First-principles data

- Hf₂TiN₄ (space group Pnma, #62): r2SCAN formation energy -1.8 eV/atom
- Y₂Sc₂ZrP₃ (space group C222₁, #20): r2SCAN+rVV10 formation energy -1.3 eV/atom
- PdAu2 (space group Immm): MS2 formation energy -0.1 eV/atom
- PtC (space group R3̄m, #166): r2SCAN+rVV10 formation energy 0.3 eV/atom
- CuGaP (space group Pmm2, #25): r2SCAN+rVV10 formation energy -0.3 eV/atom
- Ni₂TaSi (space group P6₃/mmc, #194): r2SCAN formation energy -0.5 eV/atom
- Cr2AsP (space group Pmmn): r2SCAN formation energy -0.5 eV/atom
- VWCu₂ (space group F4̄3m, #216): r2SCAN formation energy 0.5 eV/atom
- LaSbO₃ (space group Pnma, #62): HSE06 formation energy -2.2 eV/atom
- CuAsF5 (space group P21): r2SCAN+rVV10 formation energy -2.1 eV/atom
- BaWC₂ (space group P1, #1): r2SCAN+rVV10 formation energy 0.0 eV/atom
- NiMoO₄ (space group P4̄2₁m, #113): r2SCAN+U formation energy -1.7 eV/atom [measured: NiMoO4 (C2/m): formation enthalpy -251.3 kcal/mol, or -1.816 eV/atom (298 K)]
- TiGaSn (space group Cmmm, #65): r2SCAN formation energy -0.3 eV/atom
- CuSnOF₇ (space group P1̄, #2): r2SCAN+rVV10 formation energy -2.0 eV/atom
- PdAgGa2 (space group F-43m): r2SCAN formation energy -0.1 eV/atom
- Mg₇MnV₆O₁₄ (space group R3̄, #148): r2SCAN+U formation energy -2.6 eV/atom
- InTiO (space group P6̄m2, #187): r2SCAN formation energy -1.5 eV/atom
- Ca₃WInAs₅ (space group P1̄, #2): r2SCAN formation energy -0.8 eV/atom
- TiMn₃RuP₄ (space group C2/m, #12): r2SCAN+rVV10 formation energy -0.7 eV/atom
- TiSeF₈ (space group P2₁/c, #14): r2SCAN+rVV10 formation energy -2.7 eV/atom
- Zr₉C (space group P6₃22, #182): r2SCAN formation energy -0.2 eV/atom
- Rb₄Pd₂O(AsO₄)₂ (space group P4₂/m, #84): vdW-DF-cx formation energy -1.4 eV/atom
- Li₂CdSnTe₄ (space group Pmn2₁, #31): r2SCAN+rVV10 formation energy -0.6 eV/atom
- MgBe3O4 (space group Pna21): HSE06 formation energy -2.8 eV/atom
- SnWO5 (space group P21/c): r2SCAN+rVV10 formation energy -2.1 eV/atom
- NiVF₄ (space group Cmmm, #65): r2SCAN+U formation energy -2.7 eV/atom
- CaSn(CO3)2 (space group Pbca): r2SCAN formation energy -1.9 eV/atom
- Co4RhPt (space group C2): r2SCAN formation energy 0.0 eV/atom
- Hg₂Se (space group P3̄m1, #164): r2SCAN+rVV10 formation energy -0.1 eV/atom
- Ta₆GeBi (space group P4/nmm, #129): r2SCAN formation energy -0.1 eV/atom
- Ba₂AgC (space group P1̄, #2): r2SCAN formation energy -0.2 eV/atom
- Cs₄BaI₆ (space group R3̄c, #167): r2SCAN formation energy -1.9 eV/atom